Simulation summary

## kotulskite (palladium monotelluride) (space group P63/mmc), +0.75% biaxial strain in the (0001) plane
RPBE+SOC results
calculated VBM–CBM gap: 0.00 eV
experimental value: unstrained PdTe (NiAs type, P63/mmc): band gap 0 eV (a metal, no gap)